Compound	Space group	System	Functional	Remark	Result
PdSnSe3	C2/m	gallium on the palladium site (Ga_Pd), 1/6 substitution	rVV10	doubtful	energy of substitution 0.0 eV
rocksaline MgMoN2	-	manganese on the magnesium site (Mn_Mg), 12.5% Mn doping	r²SCAN-L	-	net spin magnetization integrated over the cell 5 Bohr magnetons; maximum spin magnetic moment on a single atom 4.185 Bohr magnetons
ZrTi5	P-62m	(10-10) facet, 17.7 Å thick film	GGA-PBEsol	-	specific surface energy 2.2 J/m^2
SrScAgTe3	Cmcm	-	PET-OMAD-S (machine-learned potential)	-	volume per atom 28 Å³/atom
V6MoAl	Pm-3	germanium on the aluminum site (Ge_Al), 1/4 substitution	r²SCAN+D3(BJ)-ATM	-	density of states within about 0.4 eV of the Fermi energy 0.952 states/eV per atom
Sr2RhCuO6	-	(100) film, about 10 Å thick, with S for the outermost O	HSE06	doubtful	electron affinity χ 5.4 eV
In2PbF4	I4/mmm	isolated sheet, 3-layer	r²SCAN+rVV10	-	⟨d_NN⟩ 2.460 Å; thickness excluding van der Waals radii 21.56 Å; average interlayer distance d 7.872 Å
CsTlZn2Sb2	P-3m1	neutral zinc on the antimony site (Zn_Sb), 24-atom cell, chemical potentials of the pure elements	r²SCAN+rVV10	-	formation enthalpy 2.1 eV
Co5CuGa4	P4/mmm	-	HSE12s	-	calculated VBM–CBM gap 0.0 eV
VSe	Cmcm	Na substituting for V, 1 in 16	HSE06	doubtful: the moment doesn't fit the electron count, so bands are partly filled on this k-mesh	calculated largest energy gap near the Fermi level 2.100 eV; calculated energy gap between occupied and unoccupied states 0.000 eV; net spin magnetization integrated over the cell 2.25 Bohr magnetons; maximum spin magnetic moment on a single atom 2.565 Bohr magnetons
Au8Al3	R-3c	germanium on the aluminum site (Ge_Al) (site 3 of 3), 1/12 substitution	GGA-PBEsol	-	density of states within about 0.4 eV of the Fermi energy 0.211 states/eV per atom
Hg2Zn6S5Se3	R3m	Te substituting for Se (site 1 of 3), 1 in 9	HSE06	-	energy of substitution 0.8 eV
MnNi3Zn2	P-3m1	(10-10) facet, 7.0 Å thick film	GGA-PBEsol	-	density of states within about 0.2 eV of the Fermi energy 0.578 states/eV per atom; spin polarisation in the vicinity of the Fermi level -15.90 %; maximum spin magnetic moment on a single atom 3.730 Bohr magnetons
CsFeF4	Pbcm	cobalt on the iron site (Co_Fe), 25% Co doping	r²SCAN	not the ground state	net spin magnetization integrated over the cell 19 Bohr magnetons; maximum spin magnetic moment on a single atom 4.149 Bohr magnetons
HfCrP	-	film, in (001) orientation,, thickness ≈ 8 Å	LDA	-	work function 4.3 eV
TaMoRh3Co3	P-6m2	neutral cobalt on the rhodium site (Co_Rh), 24 atoms per supercell	HSE06	-	density of states within about 0.4 eV of the Fermi energy 0.353 states/eV per atom; spin polarisation in the vicinity of the Fermi level -10.24 %; maximum spin magnetic moment on a single atom 1.974 Bohr magnetons
LaPd2Al2	P4/nmm	silver on the palladium site (Ag_Pd) (4-fold site), 1/16 substitution	rev-vdW-DF2	-	density of states within about 0.4 eV of the Fermi energy 0.717 states/eV per atom
Sc3Ru2NiSn3	P-62m	-	HSE06	-	density of states within about 0.2 eV of the Fermi energy 0.543 states/eV per atom
ordered In0.375Ga0.625Se0.5S0.5	P1	phosphorus on the sulfur site (P_S) (site 2 of 4), 1/8 substitution	HSE06+D3(BJ)	doubtful	net spin magnetization integrated over the cell 0.500 Bohr magnetons; maximum spin magnetic moment on a single atom 0.159 Bohr magnetons
Mn2Fe3Al3	Immm	-	HSE06	-	calculated VBM–CBM gap 0.0 eV
Zr2Rh2In	P4/mbm	neutral indium self-interstitial (In_i), 30 atoms per supercell	BEEF-vdW	-	density of states within about 0.4 eV of the Fermi energy 0.654 states/eV per atom
CuVO3	Cm	(010) facet, 9.4 Å thick film	GGA-PBEsol	-	specific surface energy 0.9 J/m^2
TiCoGeSi	Pmn21	(100) surface, 3.8 Å film	WC	doubtful: it includes the strain energy of another functional's geometry	specific surface energy 1.6 J/m^2
Sc4GaN3	P63/mmc	S substituting for N (site 1 of 2), 16.7% S	LDA	-	density of states within about 0.4 eV of the Fermi energy 0.331 states/eV per atom
orthorhombic perovskite sodium iron trifluoride	-	(100) facet, 8.5 Å thick film	GGA-PBEsol	-	magnetic moment per atom 0.8 μB per atom
CaLaCuTe3	P2_1/m	(110) facet, 7.7 Å thick film	HSEsol	-	calculated minimum vertical band gap 1.942 eV
Ta2Mo3CrC6	P3m1	boron on the carbon site (B_C) (site 1 of 6), 1/24 substitution	r²SCAN	-	density of states within about 0.4 eV of the Fermi energy 0.460 states/eV per atom
Rb4Hg2O	C2/m	(110) facet, 12.4 Å thick film	r²SCAN	-	density of states within about 0.2 eV of the Fermi energy 0.443 states/eV per atom
HfNb2Cr2N5	R3m	cobalt on the chromium site (Co_Cr) (site 1 of 2), 1/8 substitution	GGA-PBEsol	-	energy of substitution 1.3 eV
LiRaAgAs2	I-4m2	-	GGA-PBEsol	-	second-order elastic constant C33 77.05 GPa; second-order elastic constant C44 42.16 GPa; ν (Hill average) 0.240; longitudinal wave velocity of the polycrystalline aggregate 3.733 km/s; transverse elastic wave velocity in the polycrystal 2.182 km/s; Debye temperature Θ_D from the average sound velocity 254.2 K
MgCrO3	R-3	(0001) surface, 9.1 Å film	HSE06	doubtful	calculated VBM–CBM gap 1.1 eV
CrCuMn2O4F4	Immm	-	rVV10	doubtful: the cell isn't fully relaxed	E_form -2.0 eV per atom